Computed values

Compound	Symmetry	System	Functional	Remark	Result
amorphous In-Ga-Zn oxide (In:Ga:Zn = 1:1:4)	-	O atom (of a hydroxyl; neighbours Zn at 2.04 Å (which has 4 O), Zn at 2.16 Å (6 O), Zn at 2.19 Å (4 O); H at 0.964 Å; 0.96 Å from the defect) at interstitial H (charge -1; as a hydroxyl; nearest metals Zn at 2.5 Å, Zn at 2.7 Å, Zn at 2.8 Å, Zn at 2.8 Å and Ga at 3.0 Å)	r2SCAN ΔSCF	a learned potential made the glass; metals trap two of the electrons, and in HSE06 such forms are almost never as stable as charge +1; without the cell's charged background, about 0.2 eV higher per unit of positive charge	O 1s core-level shift (CLS) from the mean O binding energy in the pristine film 0.85 eV
molybdenum	No. 229	beryllium diffusing by the vacancy mechanism, Mo-site substitutional–vacancy pair, vacancy also on the Mo site	PBEsol on r2SCAN geometries	the same calculation in r2SCAN missed its lab check on differences between solutes	Ea for diffusion, equilibrium cv 4.21 eV; diffusion activation energy at constant vacancy concentration 1.23 eV
β-Si3N4	P63/m	Si on N's site next to interstitial H, on the N site with 3 Si neighbours at a mean 1.74 Å, net spin 1 μB at charge +1 and 0 μB at charge 0	r²SCAN	one charge is never the lowest (negative U); this method missed its lab check	charge-state transition level (+1/0) referenced to the VBM 0.82 eV; charge-state transition level (+1/0) under the CBM 4.17 eV
an antiparallel bilayer of GaSe-type AlSe on PtSe2 in AbC BaaB stacking	-	sites lettered from the bottom, anions in capitals, strained to a common lattice	r2SCAN+rVV10	not checked against measurements	energy relative to AbC AccA stacking -2.57 meV per unit cell; interlayer separation measured between the facing planes of atoms 3.221 Å; dipole potential step (upper vacuum relative to lower vacuum) 160.1 mV; wavenumber of the rigid-layer shear mode 15.0 cm^-1; rigid-layer breathing mode frequency 27.3 cm^-1; electron transfer from the bottom layer to the top layer -4.16 ×10¹² cm⁻²
clean Ni(100) slab	-	etch step CH3Cl(g) → CH3 (on 2 Ni) + Cl (on 4 Ni) (CH3Cl breaking its C-Cl bond), 0.96 nm² slab cell	RPBE//r2SCAN+rVV10	not checked against measurements	adsorption energy of the unreacted molecule (negative = exothermic) 0.18 eV; reaction energy ΔEr from the isolated reactants to the product -1.18 eV
non-crystalline In–Ga–Zn oxide with [In]:[Ga]:[Zn] = 1:4:1	-	Ga atom (with a share of the trapped electrons; neighbours O at 1.92, 2.01, 2.04 and 2.11 Å; nearest metal Zn at 2.73 Å; 1.56 Å from the defect) at an O vacancy (charge 0; the missing O was bonded to 2 Ga and 1 Zn; nearest metals Ga at 1.6 Å, Zn at 1.7 Å, Ga at 2.2 Å, Ga at 2.6 Å and In at 3.3 Å)	HSE06 on r2SCAN geometries	such values missed their lab check; a learned potential made the glass	⁷¹Ga C_Q -17.5 MHz; quadrupolar asymmetry 0.42
amorphous Ga-Zn oxide (Ga:Zn = 2:1)	-	O atom (bonded to 1 Ga and 2 Zn; 3.00 Å from the defect) at interstitial H (charge -1; as a hydroxyl; nearest metals Ga at 2.5 Å, Zn at 2.5 Å, Zn at 2.5 Å, Ga at 3.0 Å and Ga at 3.0 Å)	LAK on r2SCAN geometries	such values missed their lab check; a learned potential made the glass; metals trap two of the electrons; includes a lasting rearrangement of the glass	oxygen-17 quadrupolar coupling C_Q -4.17 MHz
pristine p(2×2)-reconstructed Ge(100) with buckled dimers	-	C atom (in C5H5Mg; bonded to H, 2 C and Mg; one of 5 alike) of the adsorbed product of the step MgCp2 → Mg(C5H5)* + C5H5*, 0.78 nm⁻² coverage	r2SCAN ΔSCF on r2SCAN+rVV10 geometries	its lab check passed, but had no case like this; the product may have lower forms	C 1s BE (vs. E_vac of the adsorbate-free surface, one-point calibration to experiment) 289.00 eV